Calculated properties

Within optB88-vdW//r2SCAN+rVV10, the reaction N-H* + Mo(NtBu)2(NMe2)2 → N-Mo(NtBu)2(NMe2)* + HNMe2 (Mo(NtBu)2(NMe2)2 = bis(tert-butylimido)bis(dimethylamido)molybdenum) on AlN(0001) with three NH<sub>2</sub> and one NH<sub>3</sub> per four surface Al atoms (simulation cell cross-section 1.00 nm²) (remark: r2SCAN+rVV10 missed its lab check on barriers; a lower path may exist; crowded by its periodic images; the polar slab has an unscreened field) is found to have an energy barrier with respect to the adsorbed state of 1.35 eV.